Calculated properties

Within hybrid DFT (HSE06), a neutral Al vacancy (site 1 of 2) in trigonal WAlN₂ (P3m1, No. 156) (32-atom supercell) is found to have an average DOS within approximately ±0.4 eV of the Fermi level of 0.211 states/eV per atom.
Within hybrid DFT (HSE06), the (110) surface plane of tetragonal AuAl₈ (I4/mmm, No. 139) (thickness t = 12.0 Å) is found to have a work function φ of 4.49 eV.
The (010) surface of ZnAl3 (C2/m) (4.2 Å film) was studied in vdW-DF3-opt1, where its average DOS within approximately ±0.2 eV of the Fermi level equals 0.434 states/eV per atom.
In substituting for Au (site 6 of 7) in Au13Cu2 (P-1) (1 in 26) was studied in DFT (r2SCAN), where its energy of substitution equals -0.53 eV.